{"compound": "K2Ca2AsP", "space_group": "P4mm", "method": "DFT (LDA)", "m_e* [m0]": 0.29}
{"compound": "W3MoS2Se6", "space_group": "P3m1", "system": "+2.4% [11-20] uniaxial strain", "method": "r2SCAN+rVV10", "remark": "doubtful", "m_e* [m0]": 0.56}
{"compound": "Pb2TiSnO6", "space_group": "Pmm2", "method": "DFT-PBE", "m_e* [m0]": 0.76}
{"compound": "double perovskite LiSr2ReO6", "space_group": "Fm-3m", "system": "+3% [111] uniaxial strain", "method": "r2SCAN+SOC", "m_e* [m0]": 1.04}
{"compound": "GaInO3", "space_group": "R-3c", "method": "DFT-r2SCAN", "m_e* [m0]": 0.18}
{"compound": "Sc3InN4", "space_group": "R-3m", "method": "DFT-PBEsol", "m_e* [m0]": 0.42}
{"compound": "HgMg2Te3", "space_group": "P3m1", "method": "DFT-PBEsol", "m_e* [m0]": 0.06}
{"compound": "vacancy-ordered double perovskite K2TiCl6", "space_group": "Fm-3m", "method": "MS2", "remark": "doubtful", "m_e* [m0]": 2.35}
{"compound": "Sc3Al2N5", "space_group": "C2/m", "system": "-1.5% biaxial strain in the (100) plane", "method": "DFT-PBEsol", "remark": "doubtful: the gap is so narrow that the bands may be inverted", "m_e* [m0]": 0.28}
{"compound": "tin dioxide (SnO2)", "space_group": "C2221", "method": "DFT-PBEsol", "m_e* [m0]": 0.49, "measured": "SnO2 (P42/mnm): electron mass = 0.3 m_e (density-of-states)"}
{"compound": "Hf2Sn2SeS7", "space_group": "P1", "system": "+0.5% biaxial strain in the (001) plane", "method": "DFT-PBEsol", "remark": "doubtful: the gap is so narrow that the bands may be inverted", "m_e* [m0]": 0.47}
{"compound": "ScIn2GaO6", "space_group": "R3", "system": "biaxial ε_∥ = +2%, (0001) plane", "method": "DFT-r2SCAN", "m_e* [m0]": 0.27}
{"compound": "Cs2Pb2Cl3IBr2", "space_group": "Pmm2", "method": "DFT-PBE", "m_e* [m0]": 0.24}
{"compound": "GeSn3O8", "space_group": "P2/m", "method": "DFT-r2SCAN", "m_e* [m0]": 0.22}
{"compound": "LiBiHf2O6", "space_group": "Fm-3m", "method": "DFT-r2SCAN", "remark": "doubtful", "m_e* [m0]": 0.27}
{"compound": "Si2CO6", "space_group": "C222", "method": "mBJ", "m_e* [m0]": 0.60}
{"compound": "PbZnS2", "space_group": "P63mc", "system": "lattice parameters set to PbZnSe2 values", "method": "r2SCAN+rVV10", "m_e* [m0]": 0.38}
{"compound": "BaNa2S2", "space_group": "P-3m1", "method": "DFT-PBEsol", "m_e* [m0]": 0.28}
{"compound": "germanium difluoride (GeF2)", "space_group": "P212121", "system": "biaxial ε_∥ = -3%, (100) plane", "method": "rev-vdW-DF2", "m_e* [m0]": 0.98}
{"compound": "GeSi3O8", "space_group": "Cmmm", "system": "biaxial ε_∥ = +0.8%, (001) plane", "method": "DFT-PBEsol", "m_e* [m0]": 0.42}
{"compound": "MgCdGa4O8", "space_group": "F-43m", "system": "-1% [110] uniaxial strain", "method": "DFT-PBEsol", "m_e* [m0]": 0.24}
{"compound": "SnGe6SeTe6", "space_group": "Cm", "system": "+4.5% uniaxial strain along [100]", "method": "DFT-PBEsol", "remark": "doubtful: the gap is so narrow that the bands may be inverted", "m_e* [m0]": 0.23}
{"compound": "Ga2Al3Sb5", "space_group": "Imm2", "system": "biaxial ε_∥ = -1.5%, (100) plane", "method": "DFT-PBEsol", "m_e* [m0]": 0.15}
{"compound": "MgSnSiO5", "space_group": "Amm2", "system": "+2.4% [001] uniaxial strain", "method": "r2SCAN+SOC", "m_e* [m0]": 0.37}